First-principles data

formula, space group, case, method, thermopower at 900 K for a doping level of 1e+18 cm⁻³ [uV/K], thermopower at 900 K for a doping level of 1e+19 cm⁻³ [uV/K], thermopower at 900 K for a doping level of 1e+20 cm⁻³ [uV/K], thermopower at 900 K for a doping level of 1e+21 cm⁻³ [uV/K]
Sr2CaAs2, Ibam, free carriers (electrons), r2SCAN with spin–orbit coupling, -684, -488, -302, -149